GGA-PBE run on SnAgLi2 in F-43m, no. 216 finished: D(E) averaged from about 0.2 eV below to about 0.2 eV above EF = 0.257 states/eV per atom, average vF = 10.33 10⁵ m/s